HISS run on near-interface Ti_Si in SiO2/4H-SiC (polar faces), 1.3 Å into the 4H-SiC from interface 2, the C face, (000-1), of 4H-SiC against SiO2, at a site bonded to 4 C (remark: one site in one model; includes a wider rearrangement of the stack; its depth differs with its charge) finished: thermodynamic transition level ε(0/-2) relative to the 4H-SiC valence band maximum = 3.08 eV
DFT (PBEsol) run on perovskite CaTiO3 with 1 Sr for Ca and 1 Hf for Ti in 8 formula units, one quasi-random cell, stress-free, space group P1, pseudocubic axes a ≤ b ≤ c, single domain at 0 K and fixed strain (remark: the same calculation in r2SCAN+rVV10 missed its lab check; the perovskite cell's tilts and polarity may come from its cation order; the cell is polar, so this may be a frozen ferroelectric's response; r2SCAN+rVV10 overestimates undoped CaTiO3's permittivity) finished: mean static dielectric constant ε0 = 153, total (electronic + ionic) dielectric constant along a = 231, static dielectric constant along b = 118, εc(0) = 109
RPBE on r²SCAN+rVV10 geometries run on a shorted capacitor of polar (Pca21) Hf0.5Zr0.5O2 (111) between Ir(111) electrodes, 6 cation planes thick, ordered alloy, fcc Ir strained to fit the film, abrupt single-domain model, polarization counted from cubic fluorite, with 1 O added for each outermost cation at its top interface, polarized toward the top interface (remark: not checked against measurements) finished: out-of-plane electric field Ez inside the film (negative if antiparallel to P) = 5.8 MV/cm
rev-vdW-DF2 run on Ir(CO) on the Si-terminated IrSi(011) surface (axes b < a < c) with a precoverage of 15.3 Si per nm², 1.57 nm² cell (remark: the surface itself rearranges; the layer rearranges into a lower form than its reference; an adsorbed state may be short-lived; the layer is metastable) finished: shortest adsorbate-to-substrate Ir–Si bond distance = 2.35 angstrom, Ir–C bond distance in the adsorbate = 1.91 angstrom, C–O bond distance in the adsorbate = 1.16 angstrom